Calculated properties

Crystal; Space group; Functional; Volume [Å³ per atom]
Lu2ScInN4; P4/mmm, tetragonal; r2SCAN; 12.8